## LiLuMgN2 (P3m1)
r2SCAN meta-GGA results
density ρ: 6.84 g cm⁻³
decomposition energy ΔE_d (compound minus competing phases): 24 meV atom⁻¹
cohesion energy: 4.71 eV atom⁻¹

## ordered GeTe0.25Se0.75 (P3m1)
r2SCAN+D4 results
density ρ: 5.41 g cm⁻³
decomposition energy ΔE_d (compound minus competing phases): 14 meV atom⁻¹

## Ba2AlNbO6 (P-3m1)
r2SCAN meta-GGA results
density ρ: 6.20 g cm⁻³
decomposition energy ΔE_d (compound minus competing phases): 15 meV atom⁻¹
cohesion energy: 6.34 eV atom⁻¹

## wurtzite-stannite Cu2HgGeS4 (Pmn21)
r2SCAN meta-GGA results
density ρ: 5.51 g cm⁻³
decomposition energy ΔE_d (compound minus competing phases): 1 meV atom⁻¹
cohesion energy: 3.37 eV atom⁻¹
observed: density = 5.526 g/cm³ (wurtz-stannite, 300 K, X-ray)

## Ba2PtIrN2 (P4/mmm)
r2SCAN meta-GGA results
density ρ: 8.83 g cm⁻³
cohesion energy: 5.16 eV atom⁻¹
DOS at the Fermi level: 0.294 per eV per atom

## KIn2PS2 (P-4m2)
r2SCAN+rVV10 results
density ρ: 3.88 g cm⁻³
cohesion energy: 3.51 eV atom⁻¹

## Ir2BeB2 (I4/mmm)
r2SCAN+rVV10 results
density ρ: 13.94 g cm⁻³
decomposition energy ΔE_d (compound minus competing phases): -66 meV atom⁻¹
cohesion energy: 6.79 eV atom⁻¹
DOS at the Fermi level: 0.15 per eV per atom

## La2AgN2I2 (I4/mmm)
r2SCAN+rVV10 results
density ρ: 6.40 g cm⁻³
decomposition energy ΔE_d (compound minus competing phases): 262 meV atom⁻¹
cohesion energy: 4.57 eV atom⁻¹
DOS at the Fermi level: 0.08 per eV per atom

## SnF2 (Pbcn)
r2SCAN+rVV10 results
density ρ: 5.28 g cm⁻³
cohesion energy: 4.19 eV atom⁻¹
observed: SnF2 (C2/c): cohesive energy = 3.81 eV per atom (heats of formation); SnF2 (monoclinic, C2/c): density = 4.875 g/cm³ (single crystal, 293 K, X-ray)

## ilmenite-type TiSnO3 (R-3)
optB86b-vdW results
density ρ: 4.62 g cm⁻³

## RbVTeO6 (Ima2)
r2SCAN+rVV10 results
density ρ: 4.79 g cm⁻³
decomposition energy ΔE_d (compound minus competing phases): -29 meV atom⁻¹
cohesion energy: 4.75 eV atom⁻¹

## HgIn2Se4 (I-42m)
r2SCAN meta-GGA results
density ρ: 6.08 g cm⁻³
decomposition energy ΔE_d (compound minus competing phases): -27 meV atom⁻¹
cohesion energy: 2.79 eV atom⁻¹
observed: HgIn2Se4 (defect chalcopyrite, I-4): density = 6.3 g/cm³

## Mg2Rh (P4/mmm)
r2SCAN meta-GGA results
density ρ: 4.31 g cm⁻³
cohesion energy: 3.30 eV atom⁻¹
DOS at the Fermi level: 0.333 per eV per atom

## PmTl6In (P4/mmm)
r2SCAN meta-GGA results
density ρ: 10.81 g cm⁻³
decomposition energy ΔE_d (compound minus competing phases): 75 meV atom⁻¹
DOS at the Fermi level: 0.53 per eV per atom

## body-centered cubic Al
r2SCAN meta-GGA results
density ρ: 2.76 g cm⁻³
decomposition energy ΔE_d (compound minus competing phases): 114 meV atom⁻¹
cohesion energy: 3.48 eV atom⁻¹
DOS at the Fermi level: 0.39 per eV per atom
observed: Al (A1 (fcc), Fm-3m): cohesive energy = 329.7 kJ/mol (enthalpy of atomisation); Al (Fm-3m): density = 2.7 g/cm³ (cast)

## NH4Cl3 (P-42m)
optB86b-vdW results
density ρ: 1.58 g cm⁻³
decomposition energy ΔE_d (compound minus competing phases): 39 meV atom⁻¹

## Ca2PdB2N2 (Immm)
r2SCAN meta-GGA results
density ρ: 4.06 g cm⁻³
cohesion energy: 5.21 eV atom⁻¹
DOS at the Fermi level: 0.142 per eV per atom

## ScTi2B4C (R-3m)
DFT (PBEsol) results
density ρ: 4.38 g cm⁻³
DOS at the Fermi level: 0.22 per eV per atom

## Sc2BiAs (R-3m)
r2SCAN meta-GGA results
density ρ: 6.56 g cm⁻³
decomposition energy ΔE_d (compound minus competing phases): 26 meV atom⁻¹
DOS at the Fermi level: 0.18 per eV per atom

## ZrF3 (P4/ncc)
r2SCAN meta-GGA results
density ρ: 5.19 g cm⁻³
cohesion energy: 5.80 eV atom⁻¹
observed: ZrF3 (phase not stated): density = 4.26 g/cm³

## Cu4HfTe4 (P-43m)
r2SCAN+rVV10 results
density ρ: 7.15 g cm⁻³
cohesion energy: 4.00 eV atom⁻¹

## alpha-GeS (Pnma)
DFT (PBEsol) results
density ρ: 4.44 g cm⁻³
observed: density = 4.24 g/cm³ (orthorhombic)

## RaRh2Ge2 (I4/mmm)
r2SCAN meta-GGA results
density ρ: 8.52 g cm⁻³
decomposition energy ΔE_d (compound minus competing phases): -118 meV atom⁻¹
cohesion energy: 4.77 eV atom⁻¹
DOS at the Fermi level: 0.25 per eV per atom

## PbClF (P-6m2)
r2SCAN meta-GGA results
density ρ: 6.74 g cm⁻³
decomposition energy ΔE_d (compound minus competing phases): 98 meV atom⁻¹
cohesion energy: 3.60 eV atom⁻¹
observed: PbClF (tetragonal, P4/nmm): density = 7.05 g/cm³ (298 K)